First-principles data

With r2SCAN meta-GGA, we obtain for Ag2 S2 Sr1 (I4₁/amd, tetragonal) (under uniaxial strain of +1.5% in the [100] direction) a directional harmonic mean hole mass ⟨1/mh*⟩⁻¹ of 0.521 mₑ, an energy difference ΔE with respect to the unstrained lattice of 0.829 meV per atom and an axial stress under uniaxial loading (tensile positive) of 0.806 GPa.

Calculations on Zr2RuGe2 (P4/mbm) with GGA-PBEsol yield a volume of 17 Å3/atom.

With r2SCAN meta-GGA, we obtain for Cd1 S3 Se1 Zn3 (Cm, monoclinic) a ΘD (elastic) of 291.8 K.

With MACE-MPA-0 (machine-learned potential), we obtain for Ge2 O7 Pb2 Zn1 (P-42₁m, tetragonal) (remark: without LO-TO splitting) a highest optical phonon frequency at Γ of 793 cm⁻¹.

Calculations on Ge6H18F2N2Pd (C2/m) with HSE06 hybrid DFT yield a calculated band gap Eg of 4.1 eV.

Calculations on Cu3 Mg2 Pd1 (R-3m, rhombohedral) with PET-OMat-S (machine-learned potential) yield an E_form of -0.3 eV/atom.

Calculations on In1 Pb1 S3 (C2/m, monoclinic) with r²SCAN+D3(BJ) yield a D_calc of 5.503 g cm⁻³, an average nearest-neighbor distance of 2.546 angstrom, an a-axis lattice constant of 12.70 angstrom, a unit cell dimension b of 3.926 angstrom, a unit-cell parameter c of 10.13 angstrom and a ∠(a, c) of the conventional cell of 92.14 degrees.

With PET-OMat-S+D3(BJ) (machine-learned potential), we obtain for Cl4 Si1 (I-43m, cubic) a B0 of 4 GPa.

Calculations on Mo3 S8 V1 (P-6m2, hexagonal) with rev-vdW-DF2+SOC yield a magnetic moment of 0.1 μB/atom.

With HSE06 hybrid DFT, we obtain for Pb1 S4 Sn2 Zn1 (P2/m, monoclinic) (constrained to the PbSn₂ZnSe₄ lattice) a calculated band gap Eg of 0.5 eV.

Calculations on B2 Fe1 Ta1 (Pnma, orthorhombic) with GGA-PBEsol yield an E_form of -0.7 eV/atom.

With optPBE-vdW, we obtain for zinc blende BeS ((111)-plane biaxial strain: -0.75%) an average electron effective mass of 0.38 mₑ.